Crystal, Space group, Case, Functional, Share of the heat-carrying phonons' scattering that is by four-phonon collisions at 600 K by the Boltzmann equation in HSE06 [%], Free path beyond which half of the heat is carried at 600 K by the Boltzmann equation in HSE06 [nm]
Mg2Cr2VO2(PO4)3, P1, temperature: 600, DFT-HSE06, 9.4, 10.4